Computed values

Formula & Space group & Functional & Remark & Result \\
\hline
MnMoTa & Imma & SevenNet-l3i5 (machine-learned potential) & - & Hill shear modulus 48.49 GPa; modulus of elasticity (Hill average) 135.1 GPa; VRH Poisson's ratio 0.393; vL (polycrystal) 4.786 km/s; isotropic aggregate VS 2.012 km/s; Debye temperature (elastic) 272.7 K \\
SnMn2MgO6 & R3 & MACE-MPA-0 (machine-learned potential) & - & Hill shear modulus 59.44 GPa; modulus of elasticity (Hill average) 157.7 GPa; elastic stiffness constant C11 257.9 GPa; elastic stiffness constant C12 126.8 GPa; elastic stiffness constant C13 99.11 GPa; elastic stiffness constant C33 212.9 GPa \\
Lu4SiGeS2 & Cmmm & PET-MAD-S 1.6 (machine-learned potential) & - & Hill shear modulus 58.02 GPa; modulus of elasticity (Hill average) 142.3 GPa; VRH Poisson's ratio 0.226; vL (polycrystal) 4.411 km/s; isotropic aggregate VS 2.624 km/s; Debye temperature (elastic) 312.0 K \\
BAl4P4As & I-4 & GFN1-xTB (tight binding) & - & Hill shear modulus 42.27 GPa; modulus of elasticity (Hill average) 107.9 GPa; elastic stiffness constant C11 126.9 GPa; elastic stiffness constant C12 50.40 GPa; elastic stiffness constant C13 61.27 GPa; elastic stiffness constant C33 122.2 GPa \\
Ga3Ni2Co2Hf & P-4m2 & MACE-MPA-0 (machine-learned potential) & - & Hill shear modulus 51.32 GPa; modulus of elasticity (Hill average) 139.2 GPa; elastic stiffness constant C11 245.6 GPa; elastic stiffness constant C12 89.70 GPa; elastic stiffness constant C13 150.3 GPa; elastic stiffness constant C33 182.2 GPa \\
Zn2CdMgO4 & Pm & MACE-MPA-0 (machine-learned potential) & - & Hill shear modulus 31.88 GPa; modulus of elasticity (Hill average) 87.01 GPa; VRH Poisson's ratio 0.365; vL (polycrystal) 5.397 km/s; isotropic aggregate VS 2.490 km/s; Debye temperature (elastic) 351.8 K \\
CuRuC5N6O & I4mm & PET-OMat-S (machine-learned potential) & - & Hill shear modulus 14.17 GPa; modulus of elasticity (Hill average) 37.59 GPa; elastic stiffness constant C11 90.40 GPa; elastic stiffness constant C12 76.12 GPa; elastic stiffness constant C13 5.60 GPa; elastic stiffness constant C33 38.32 GPa \\
HfCdN2 & I41/amd & PET-MAD-S 1.6 (machine-learned potential) & - & Hill shear modulus 93.90 GPa; modulus of elasticity (Hill average) 241.0 GPa; elastic stiffness constant C11 370.1 GPa; elastic stiffness constant C12 177.2 GPa; elastic stiffness constant C13 128.4 GPa; elastic stiffness constant C33 188.8 GPa \\
Ag2Cu3Ni4 & Imm2 & PET-OMat-S (machine-learned potential) & - & Hill shear modulus 48.88 GPa; modulus of elasticity (Hill average) 132.1 GPa; VRH Poisson's ratio 0.351; vL (polycrystal) 4.766 km/s; isotropic aggregate VS 2.281 km/s; Debye temperature (elastic) 328.2 K \\
FeMn2Ge3 & Cmmm & DFT-PBEsol & - & Hill shear modulus 92.45 GPa; modulus of elasticity (Hill average) 231.7 GPa; VRH Poisson's ratio 0.253; vL (polycrystal) 6.128 km/s; isotropic aggregate VS 3.524 km/s; Debye temperature (elastic) 480.5 K \\
ZrS2Br2 & C2/m & PET-OMAD-S+D3(BJ) (machine-learned potential) & - & Hill shear modulus 15.48 GPa; modulus of elasticity (Hill average) 38.94 GPa; VRH Poisson's ratio 0.257 \\
ordered Mg0.2Zn0.8O & Immm & rigid-ion Morse (force field) & - & Hill shear modulus 111.0 GPa; modulus of elasticity (Hill average) 277.6 GPa; VRH Poisson's ratio 0.251; vL (polycrystal) 7.088 km/s; isotropic aggregate VS 4.087 km/s; Debye temperature (elastic) 646.0 K \\
VPO5 & C2/c & DFT-PBEsol & - & Hill shear modulus 57.86 GPa; modulus of elasticity (Hill average) 139.5 GPa; energy per atom referenced to the P4/nmm structure 41.99 meV per atom; VRH Poisson's ratio 0.206; vL (polycrystal) 6.800 km/s \\
Hf2ScN3 & P-3m1 & PET-OMAD-S (machine-learned potential) & - & Hill shear modulus 168.3 GPa; modulus of elasticity (Hill average) 407.1 GPa; elastic stiffness constant C11 451.0 GPa; elastic stiffness constant C12 114.2 GPa; elastic stiffness constant C13 138.6 GPa; elastic stiffness constant C33 420.4 GPa \\
CoPd3 & P4/nmm & PET-OMat-S (machine-learned potential) & - & Hill shear modulus 55.02 GPa; modulus of elasticity (Hill average) 148.7 GPa; elastic stiffness constant C11 269.6 GPa; elastic stiffness constant C12 89.08 GPa; elastic stiffness constant C13 144.0 GPa; elastic stiffness constant C33 205.4 GPa \\
GaS2 & P-1 & PET-OMat-S+D3(BJ) (machine-learned potential) & doubtful: it relaxed to a cell whose proportions differ from the given one's by over 8% & Hill shear modulus 16.45 GPa; modulus of elasticity (Hill average) 40.91 GPa; VRH Poisson's ratio 0.243 \\